First-principles data

Crystal	System	Method	Remark	E_seg vs. substitutional solute in bulk Cu (E_seg < 0: segregation favored) [eV]
tungsten at the Σ7 (321)[-111] symmetric tilt grain boundary in fcc copper	solute on the Cu site 3.4 Å away from the interface plane, boundary area of 0.96 nm² per solute atom	r²SCAN	this method missed its lab check	-0.32